Compound, Symmetry, Functional, Result
Ni3Pt4Ga, I4/mmm, r²SCAN, magnetisation μ0M 0.37 T; spin polarization ratio at the Fermi level -57 %
Ba2AgUO6, C2/m, r²SCAN, magnetization M 0.00 μB per atom